{"compound": "rock-salt InN", "space_group": "Fm-3m", "system": "Nb substituting for In, 1 in 16", "method": "GGA-PBEsol", "average DOS within approximately ±0.4 eV of the Fermi level [states/eV per atom]": 0.211}
{"compound": "Cu4ZnAl", "space_group": "C2/m", "system": "(010) surface plane, t_film = 3.5 Å", "method": "DFT-LDA", "remark": "doubtful: it includes the strain energy of another functional's geometry", "surface formation energy [J m⁻²]": 2.2}
{"compound": "MgPd2Ag", "space_group": "P4/mmm", "system": "Au-for-Pd substitution, 1 out of 16", "method": "HSE06 hybrid DFT", "remark": "doubtful: the average over energy may be far from the value at the Fermi level itself, and can even change the other way", "average DOS within approximately ±0.4 eV of the Fermi level [states/eV per atom]": 0.217}
{"compound": "CaPt3Al2", "space_group": "P6/mmm", "system": "neutral Al vacancy defect, 36-site supercell", "method": "HSE06 hybrid DFT", "average DOS within approximately ±0.4 eV of the Fermi level [states/eV per atom]": 0.272}
{"compound": "BaMgS2", "space_group": "Pnma", "system": "(100) surface plane, t_film = 10.7 Å", "method": "HSE06 hybrid DFT", "calculated band gap [eV]": 2.5}
{"compound": "LaC8", "space_group": "P6/mmm", "method": "r2SCAN+D3(BJ)", "average DOS within approximately ±0.2 eV of the Fermi level [states/eV per atom]": 0.186}
{"compound": "Ti3Rh2Pd", "space_group": "P4/mmm", "system": "(101) surface plane, t_film = 11.2 Å", "method": "GGA-PBEsol", "average DOS within approximately ±0.2 eV of the Fermi level [states/eV per atom]": 1.060}
{"compound": "Cr4NiGaS8", "space_group": "I-4m2", "system": "Bi-for-S substitution (next to 3 Cr and 1 Ni), 1 out of 16", "method": "r2SCAN meta-GGA", "remark": "doubtful: it includes the strain energy of another functional's geometry", "substitution energy [eV]": 2.8}